DFT results

We ran TASK on an N vacancy near the interface of Si3N4 on polar GaN surfaces (at a depth of 6.0 Å in GaN, measured from interface 2 between its N face (000-1) and Si3N4) (remark: one site in one model; shallow levels aren't counted) and found that its stable charge with the Fermi level at the VBM of GaN is 1 e and its stable charge with the Fermi level at the CBM of GaN is -1 e.